CaTaB$_{4}$ (P6/mmm)
functional: PBE, with faces that PET-OMat relaxed and DFT didn't
E$_{f}$ of a 5 nm particle (ML-relaxed slabs, no DFT relaxation): -0.398 eV atom⁻¹

LiYS$_{2}$ (P$\bar{3}$m1), face: (0 0 1)
functional: r2SCAN+rVV10, with faces that PET-OMat relaxed and DFT didn't
E$_{f}$ of a 5 nm particle (ML-relaxed slabs, no DFT relaxation): -2.002 eV atom⁻¹

BaScGe (I4/mmm)
functional: PBE, with faces that PET-OMat relaxed and DFT didn't
E$_{f}$ of a 5 nm particle (ML-relaxed slabs, no DFT relaxation): -0.476 eV atom⁻¹

scheelite LaNbO$_{4}$
functional: r2SCAN, with faces that PET-OMat relaxed and DFT didn't
E$_{f}$ of a 5 nm particle (ML-relaxed slabs, no DFT relaxation): -3.338 eV atom⁻¹

Y$_{2}$UO$_{6}$ (P$\bar{3}$m1)
functional: r2SCAN, with faces that PET-OMat relaxed and DFT didn't
E$_{f}$ of a 5 nm particle (ML-relaxed slabs, no DFT relaxation): -3.637 eV atom⁻¹

YTiNbO$_{6}$ (Cm)
functional: r2SCAN, with faces that PET-OMat relaxed and DFT didn't
E$_{f}$ of a 5 nm particle (ML-relaxed slabs, no DFT relaxation): -3.293 eV atom⁻¹

EuBe$_{2}$As$_{2}$ (P$\bar{3}$m1), face: (0 0 1)
functional: r2SCAN+rVV10, with faces that PET-OMat relaxed and DFT didn't
E$_{f}$ of a 5 nm particle (ML-relaxed slabs, no DFT relaxation): -0.702 eV atom⁻¹